Calculated properties

| Crystal | System | Theory | Remark | C_Q(¹⁷O) [MHz] |
|---|---|---|---|---|
| low-density a-InGaZnO₄ model with ρ = 5.24 g·cm⁻³ | O atom (bonded to 1 In and 2 Ga; 4.00 Å from the defect) at interstitial H (charge +1; as a hydroxyl; nearest metals Ga at 2.4 Å, Zn at 2.5 Å, Ga at 2.7 Å, Ga at 3.4 Å and Zn at 3.5 Å) | LAK on r2SCAN geometries | such values missed their lab check; a learned potential made the glass | 4.85 |